Simulation summary

rhombohedral Tl₂LaRbBr₆ (R3), point defect Cs_Rb, substitution level 1/4; r²SCAN; theoretical widest gap near the Fermi level: 3.821 eV; theoretical gap between filled and empty levels: 3.821 eV
tetragonal Sn₃AuBa (I4mm), (100) surface, 5.0 Å thick layer; LDA (remark: doubtful); work function: 3.90 eV